DFT results

r2SCAN meta-GGA run on underdense amorphous InGaZnO4 of density 5.24 g/cm³, Zn atom (bonded to 5 O; 3.61 Å from the defect) at interstitial H (charge -1; as H on metal; nearest metals In at 1.8 Å, In at 2.9 Å, Zn at 3.3 Å, In at 3.4 Å and Zn at 3.5 Å) (remark: such values missed their lab check; a learned potential made the glass; usually not the lowest form at this charge) finished: ⁶⁷Zn C_Q = 24.2 MHz, quadrupole asymmetry parameter η = 0.07